DFT results

When Sr$_{2}$PH in Fm$\bar{3}$m is calculated with r2SCAN+rVV10, the ρ is 3.75 g/cm3 and the cohesive energy is 3.39 eV per atom. We ran DFT (r2SCAN) on Pt$_{3}$SrSi$_{2}$ in P6/mmm and found that its ρ is 11.45 g/cm3, its cohesive energy is 5.59 eV per atom and its D(E$_{F}$) is 0.60 per eV per atom. When SnCd$_{2}$K$_{2}$P in P4mm is calculated with DFT (r2SCAN), the ρ is 4.36 g/cm3, the E$_{hull}$ (compound itself excluded from the hull) is 46 meV atom⁻¹, the cohesive energy is 2.07 eV per atom and the D(E$_{F}$) is 0.15 per eV per atom. We ran r2SCAN+rVV10 on K2NaGaP2 in Ibam and found that its ρ is 2.59 g/cm3, its E$_{hull}$ (compound itself excluded from the hull) is -58 meV atom⁻¹ and its cohesive energy is 2.79 eV per atom. In experiments on it, the density is 2.521 g/cm³ (orthorhombic, X-ray density). When BeB$_{2}$S$_{4}$ in Pc is calculated with DFT (r2SCAN), the ρ is 2.64 g/cm3, the E$_{hull}$ (compound itself excluded from the hull) is 37 meV atom⁻¹ and the cohesive energy is 4.66 eV per atom. When TcMg$_{2}$LiN$_{4}$ in Pna2$_{1}$ is calculated with DFT (r2SCAN), the ρ is 3.50 g/cm3, the E$_{hull}$ (compound itself excluded from the hull) is 8 meV atom⁻¹ and the cohesive energy is 4.49 eV per atom. When Ti$_{2}$BiNaO$_{6}$ in P4mm is calculated with DFT (r2SCAN), the ρ is 5.99 g/cm3, the E$_{hull}$ (compound itself excluded from the hull) is 60 meV atom⁻¹ and the cohesive energy is 5.57 eV per atom. When Na0.5Bi0.5TiO3 (alloy, rhombohedral perovskite, R3c) is measured, the density is 6.01 g/cm³ (ceramic, X-ray density, powder XRD Rietveld). When OsTi$_{3}$Na$_{4}$O$_{12}$ in P2$_{1}$/c is calculated with DFT (r2SCAN), the ρ is 4.71 g/cm3, the E$_{hull}$ (compound itself excluded from the hull) is 38 meV atom⁻¹ and the cohesive energy is 5.37 eV per atom. When CeMgNi3Cu in R3m is calculated with DFT (r2SCAN), the ρ is 7.75 g/cm3, the cohesive energy is 4.20 eV per atom and the D(E$_{F}$) is 1.094 per eV per atom. We ran r2SCAN+rVV10 on Li$_{12}$NaKS$_{7}$ in P$\bar{6}$ and found that its ρ is 1.88 g/cm3, its E$_{hull}$ (compound itself excluded from the hull) is 27 meV atom⁻¹ and its cohesive energy is 3.51 eV per atom. When Tl2BiSbS4 in Cm is calculated with DFT (r2SCAN), the ρ is 6.59 g/cm3 and the cohesive energy is 3.04 eV per atom. We ran DFT (r2SCAN) on MoH2 in Fm-3m and found that its ρ is 7.67 g/cm3, its E$_{hull}$ (compound itself excluded from the hull) is 75 meV atom⁻¹, its cohesive energy is 3.36 eV per atom and its D(E$_{F}$) is 0.38 per eV per atom. We ran DFT (r2SCAN) on TiTcAs2 in Pmc21 and found that its ρ is 7.58 g/cm3, its E$_{hull}$ (compound itself excluded from the hull) is 23 meV atom⁻¹, its cohesive energy is 4.83 eV per atom and its D(E$_{F}$) is 0.58 per eV per atom. We ran r2SCAN+rVV10 on CaGeP2S6 in R3 and found that its ρ is 2.65 g/cm3, its E$_{hull}$ (compound itself excluded from the hull) is 66 meV atom⁻¹ and its cohesive energy is 3.90 eV per atom. We ran r2SCAN+rVV10 on BaGeO3 in P-1 and found that its ρ is 5.01 g/cm3 and its cohesive energy is 5.46 eV per atom. When BaGeO3 (hexagonal) is measured, the density is 4.73 g/cm³. When TcZrHf in I4mm is calculated with DFT (r2SCAN), the ρ is 10.43 g/cm3, the cohesive energy is 6.43 eV per atom and the D(E$_{F}$) is 0.526 per eV per atom.